Simulation summary

Al2La3O7 [I4/mmm, no. 139] by r2SCAN → enthalpy of formation -3.48 eV atom⁻¹
Fe5Cu2Li5O12 [C2, no. 5] by r2SCAN+U+rVV10 → enthalpy of formation -1.73 eV atom⁻¹
froodite (Bi2Pd) by r2SCAN+rVV10 → enthalpy of formation -0.21 eV atom⁻¹
Al5ZnO8 [F-43m, no. 216] by r2SCAN → enthalpy of formation -2.84 eV atom⁻¹